Computed values

crystal, symmetry, system, functional, remark, result
tetragonal BaSr₂Zn, #99, "V_Sr⁰ defect (12-fold site), 32-atom host supercell, chemical potentials taken from the elemental phases", DFT-r2SCAN, -, formation energy E_f 0.9 eV
orthorhombic Sr₃Pd₃GaSn₂, #38, -, DFT-r2SCAN, -, ΔEf -0.7 eV per atom
cubic CaPt₄Ag, #216, "Hᵢ⁰ defect, periodic cell with 24 atoms", DFT-r2SCAN, -, electronic DOS in a window of about ±0.4 eV centered on the Fermi energy 0.503 states/eV per atom
Zr2SnPt3Se6Te6, Cm, -, r2SCAN+D3(BJ), -, "electronic DOS in a window of about ±0.4 eV centered on the Fermi energy 0.217 states/eV per atom; energy of mixing ΔE_mix (reference states: ZrPt₂Se₃Te₃ and ZrSn₂Se₃Te₃, both in space group P3m1) -17.61 meV atom⁻¹"
C40 chromium disilicide, -, "Ir_Cr defect, on 1 of 9 sublattice sites", r2SCAN+rVV10, -, energy of substitution 1.9 eV
rhombohedral Ga₂Al₃N₅, #160, "V_N⁰ defect (site 1 of 5), 40-atom host supercell, chemical potentials taken from the elemental phases", DFT-r2SCAN, -, formation energy E_f 4.2 eV
rhombohedral GaAl₃PSb₃, #160, "(11-20) facet, film thickness 8.5 Å", DFT-r2SCAN, -, E_vac − E_CBM 4.1 eV
orthorhombic KNaPdS₂, #36, "Kᵢ⁰ defect, periodic cell with 50 atoms", DFT-r2SCAN, -, max. displacement of host atoms 2.205 Å
monoclinic ZrWMoN₂, #9, "(0 1 0) facet, film thickness 10.4 Å", DFT-PBEsol, -, electronic DOS in a window of about ±0.2 eV centered on the Fermi energy 0.470 states/eV per atom
trigonal Rb₃NaW₂O₈, #164, "As_O defect (2-fold site), on 1 of 16 sublattice sites", DFT-HSE06, doubtful: it includes the strain energy of another functional's geometry, energy of substitution 5.3 eV
rhombohedral Hf₂GeSb, #160, "Nᵢ⁰ defect, periodic cell with 28 atoms", DFT-HSE06, -, electronic DOS in a window of about ±0.4 eV centered on the Fermi energy 0.359 states/eV per atom
orthorhombic MgAl₂, #70, "Ge_Al defect (next to 8 Al and 4 Mg), on 1 of 16 sublattice sites", DFT-HSE06, -, electronic DOS in a window of about ±0.4 eV centered on the Fermi energy 0.366 states/eV per atom
cubic Mg₆Ga₂N, #225, "(1 1 1) facet, film thickness 9.9 Å", MS-PBEl, -, vacuum work function 3.7 eV
ZrZn3, P63/mmc, "neutral Zn vacancy, 24-atom cell", DFT-r2SCAN, -, mean outward displacement of first-shell atoms from the defect site -0.020 Å; max. displacement of host atoms 0.062 Å
D019 WIr₃, -, "(0001) facet, film thickness 6.6 Å", DFT-PBEsol, -, vacuum work function 5.5 eV
monoclinic InAl₄As₂Sb₃, #8, "(0 1 0) facet, film thickness 8.5 Å", DFT-PBEsol, -, IP 5.0 eV
ZrPt2S2Se4, Cm, "sheet, 1 layer", sX-LDA, -, calculated direct band gap 1.414 eV
rhombohedral In₃Te₄, #166, "Nb_In defect (site 1 of 2), on 1 of 12 sublattice sites", DFT-HSE06, -, electronic DOS in a window of about ±0.4 eV centered on the Fermi energy 0.371 states/eV per atom
orthorhombic La₃Ir₃Ga₂, #63, "(1 1 0) facet, film thickness 7.8 Å", DFT-PBEsol, -, calculated band gap Eg 0.0 eV
TaSe2, P-6m2, "sheet, 1 layer", rVV10, -, energy of cleavage 0.5 J/m2
trigonal HgSnSe, #156, "(11-20) facet, film thickness 8.3 Å", DFT-HSE06, -, calculated direct band gap 1.727 eV
Mn6Al11Tl, P-1, far pair, HSE03, not the ground state; doubtful: it includes the strain energy of another functional's geometry, pairwise interaction energy ΔE_int (positive = repulsive) -0.102 eV
rhombohedral Mg₂LaZn₂Sn₂, #166, -, DFT-PBEsol, -, average volume per atom 22 Å³/atom
monoclinic InHBr, #12, -, DFT-PBEsol, -, shortest interatomic distance 0.765 Å